DFT results

Compound & Case & Functional & Remark & Result \\
\hline
SiH adsorbed on Si-terminated C49-TiSi2(021) (axes a < c < b) & - & r²SCAN+rVV10//rev-vdW-DF2 & the same calculation in rev-vdW-DF2 missed its lab check & formation energy (against SiH4(g) and H2(g)) -0.69 eV \\
Al(CH3CH(CH2)CH3)2Cp adsorbed on Al-terminated Al3Ti(110) & - & rev-vdW-DF2 & this method missed its lab check & formation energy (against Al(CH3CH(CH2)CH3)2Cp(g)) -0.87 eV; formation energy (against Al(s), CH4(g) and H2(g)) 10.02 eV \\
atomic H coadsorbed with 5.0 preadsorbed P atoms per nm² on Ir(111) & simulation cell of 1.61 nm² in the surface plane & RPBE//rev-vdW-DF2 & the same calculation in rev-vdW-DF2 missed its lab check on clean surfaces & formation energy (against H2(g)) -0.23 eV \\
fluorine substituting for oxygen in amorphous In$_2$O$_3$ & O site, pre-defect bonds to In of 2.07/2.08/2.14 Å, E$_F$ = E$_C$, vs. ½F$_2$ and ½O$_2$ & HSE & a learned potential made the glass; not checked against measurements; one site in one model & formation energy (charge +1) -1.96 eV \\
fluorine incorporated in place of oxygen in an amorphous oxide of In, Ga and Zn in the atomic ratio 1:1:2 & O position with first-shell Ga at 1.86, 1.88 Å and Zn at 1.99 Å in the undefected host, E$_F$ at the CB minimum, (1/2)F$_2$ and (1/2)O$_2$ as energy references & HSE & a learned potential made the glass; not checked against measurements; one site in one model; the ion has left its site, so it's more like an interstitial near a neutral vacancy; includes a lasting rearrangement of the glass & formation energy (charge -1) 0.47 eV \\
RuH$_2$ adsorbate on Ru(0001) & - & RPBE//rev-vdW-DF2 & the same calculation in rev-vdW-DF2 missed its lab check & formation energy (against Ru(s) and H2(g)) 0.65 eV \\
(CH$_3$)$_3$CN adsorbed on (112)-oriented, Si-terminated tetragonal MoSi$_2$ after predeposition of 16.9 Si atoms per nm² & simulation cell of 1.24 nm² in the surface plane & rev-vdW-DF2 & this method missed its lab check on clean surfaces; the surface itself rearranges; the layer rearranges into a lower form than its reference & formation energy (against CH4(g), NH3(g) and H2(g)) 1.40 eV; change in adsorption energy from the clean surface (positive if weaker) -0.30 eV \\
an interstitial N2 molecule in amorphous In-Zn oxide (In:Zn = 1:2) & at a site beside a void where it rests at charge 0 as an N2 molecule, with N bonded to no metal, and N bonded to In at 2.45 Å, Fermi level at the conduction band minimum, against N2 gas & HSE06 (relaxed in HSE06) & a learned potential made the glass; not checked against measurements; without dispersion; one site in one model & formation energy (charge 0) 1.60 eV \\
fluorine incorporated in place of oxygen in a low-density amorphous InGaZnO$_4$ network (mass density 5.53 g/cm³) & O position with first-shell Ga at 1.81, 1.90 Å and In at 2.14 Å in the undefected host, E$_F$ at the CB minimum, (1/2)F$_2$ and (1/2)O$_2$ as energy references & HISS & a learned potential made the glass; not checked against measurements; one site in one model; includes a lasting rearrangement of the glass & formation energy (charge -1) 0.28 eV \\
surface-bound Ti(CH$_3$C(CH$_3$)O) on the nitrogen/titanium-terminated (100) facet of TiN & - & optB88-vdW//rev-vdW-DF2 & the same calculation in rev-vdW-DF2 missed its lab check & formation energy (against Ti(s), CH4(g), H2O(g) and H2(g)) 2.24 eV \\
AlH$_2$/γ-TiAl(110) (Al-terminated) & - & r²SCAN+rVV10//rev-vdW-DF2 & the same calculation in rev-vdW-DF2 missed its lab check; some starts fell apart, so it may be short-lived; the slab's lower magnetic state isn't used & formation energy (against Al(s) and H2(g)) -0.57 eV \\
CH$_2$NH$_2$ adsorbate on Mo(111) & - & optB88-vdW//rev-vdW-DF2 & the same calculation in rev-vdW-DF2 missed its lab check & formation energy (against CH4(g), NH3(g) and H2(g)) 0.05 eV \\
an O vacancy in amorphous Ga-Zn oxide (Ga:Zn = 1:5) & mean over 4 sites with 2 Ga + 1 Zn around the O site, Fermi level at the conduction band minimum, against ½O2 & HSE & a learned potential made the glass; not checked against measurements & formation energy (charge 0) 3.56 eV \\
interstitial H$_2$ molecule in amorphous In-Ga-Zn oxide (In:Ga:Zn = 10:1:1) & averaged over sites adjacent to voids, E$_F$ at the CBM, relative to H$_2$ gas & r²SCAN & a learned potential made the glass; not checked against measurements & formation energy (charge 0, where H2 stays whole) 0.16 eV \\
Hf(cyclo[CCHCHCHCH])Cl3 adsorbed on Si-terminated HfSi(210) (axes b < c < a) & - & optB88-vdW//rev-vdW-DF2 & the same calculation in rev-vdW-DF2 missed its lab check & formation energy (against Hf(s), CH4(g), HCl(g) and H2(g)) -1.88 eV \\
interstitial oxygen in amorphous indium gallium zinc oxide (In:Ga:Zn = 4:1:1) & site that forms a peroxide in charge state 0, with one O bonded to Zn at 2.01 Å and In at 2.21 and 2.65 Å and the other to In at 2.20 and 2.26 Å, E$_F$ at the CBM, referenced to ½O$_2$ & HISS & a learned potential made the glass; not checked against measurements, and a related check on crystals missed; a single hole may be bound too weakly; one site in one model; includes a lasting rearrangement of the glass & formation energy (charge -1) -0.16 eV \\